Calculated properties

Calculations on Br in place of one Si atom 2.8 Å below the Si/Ti-terminated C54-TiSi2(131) surface (axes a < b < c) with rev-vdW-DF2 yield a height h of Br above the top atoms of the bare surface of -2.76 Å, a Br displacement from the ideal lattice site of 0.07 Å, a Br–Ti nearest-neighbour distance of 2.55 Å, a Br–Si nearest-neighbour distance of 2.74 Å, a Bader effective charge of Br of -0.73 e and a maximum host-atom displacement Δr_max of 0.46 Å.